First-principles data

ωB97M-V/SMD//B3LYP-D4 with no outer waters gives the aqueous equilibrium [TiO(H2O)5]²⁺ + C4H6O6 ⇌ [TiO(C4H6O6)(H2O)4]²⁺ + H2O (ligand, in any protonation state: L-tartrate) (remark: not checked against measurements, and ωB97M-V/SMD's mean absolute error on binding constants is 8.1 log units) a log10 of the equilibrium constant at 25 °C of -3.0 and a standard Gibbs energy of reaction at 25 °C of 17.0 kJ/mol.
ωB97M-V//ωB97X-D3(BJ) gives the gas-phase protolysis Si(CH3)3(N(CH3)2) + N2H4 → Si(CH3)2(N(CH3)2)(NHNH2) + CH4 a Eckart tunneling factor at the highest transition state (100 °C) of 2.2, a Eckart tunneling factor at the highest transition state (200 °C) of 1.6, a Eckart tunneling factor at the highest transition state (300 °C) of 1.4 and a Eckart tunneling factor at the highest transition state (400 °C) of 1.2.
PBEsol predicts that Sc-doped wurtzite GaN with Sc on 50% of cation sites ((0001)-oriented film at +3% biaxial strain, single Ga$_{24}$Sc$_{24}$N$_{48}$ special quasirandom structure, monodomain) (remark: the same calculation in r2SCAN+rVV10 missed its lab check) has a piezoelectric constant d33,f of a clamped film (along its normal) of 38.75 pm/V.
rev-vdW-DF2 predicts that (3-aminopropyl)triethoxysilane adsorbed on bare W(110) (non-dissociative adsorption, θ = 0.67 nm⁻²) (remark: the same calculation in r2SCAN+rVV10 missed its lab check) has an adsorption energy (negative if bound) of -2.51 eV.
LC-ωPBE-D3(BJ)/SMD//B3LYP-D4 gives Si–N bond cleavage in the silicon nitride cluster model Si(OH)$_3$-N(SiH$_3$)$_2$ by HF with H$_3$PO$_4$ in aqueous solution (3 additional explicit water molecules, 1 M preassociated etchant, associative pathway) (remark: this method missed its lab check) a Gibbs energy of the reactant complex relative to the separated reactants (25 °C) of 20.3 kJ/mol, a Gibbs energy of the first transition state relative to the separated reactants (Si-F forms, 25 °C) of 59.3 kJ/mol, a Gibbs energy of the first intermediate relative to the separated reactants (adduct, 25 °C) of 38.9 kJ/mol, a Gibbs energy of the second transition state relative to the separated reactants (2 H transfers, 25 °C) of 40.6 kJ/mol, a Gibbs energy of the second intermediate relative to the separated reactants (adduct, 25 °C) of 29.5 kJ/mol and a Gibbs energy of the third transition state relative to the separated reactants (H transfer, 25 °C) of 46.2 kJ/mol.
ωB97X-D3(BJ) predicts that gaseous RuF2(CO)⁺ (quartet, cation of: carbonyldifluororuthenium) has a Hirshfeld charge on the Ru atom of 1.02 e, a Hirshfeld charge on each F atom of -0.17 e, a Hirshfeld charge on the carbonyl ligand of 0.32 e, a Hirshfeld spin population on the Ru atom of 2.42, a Hirshfeld spin population on each F atom of 0.27 and a Hirshfeld spin population on the carbonyl ligand of 0.05.
ωB97M-V//ωB97X-D3(BJ) gives NHCl$_2$⁻(g, loosely bound complex) → NHCl⁻(g) + Cl(g) (remark: not checked against measurements) a dissociation energy at 0 K of 3.07 eV.
rev-vdW-DF2 gives the reaction 11/4 IrSi(s) + IrF6(g) → 5/4 Ir3Si(s) + 3/2 SiF4(g) (remark: this method missed its lab check, putting depositions too far uphill) an electronic reaction energy of -11.57 eV, a reaction free energy with each gas at 1 bar (200 °C) of -11.83 eV, a reaction free energy with each gas at 1 bar (300 °C) of -11.89 eV and a reaction free energy with each gas at 1 bar (400 °C) of -11.94 eV.